* rhombohedral ZnAlSbTe (R3m), wavelength: 248: HSE06 refractive index n at 248 nm from the HSE06 band structure 2.85, birefringence Δn (λ = 248 nm, HSE06 bands) 0.104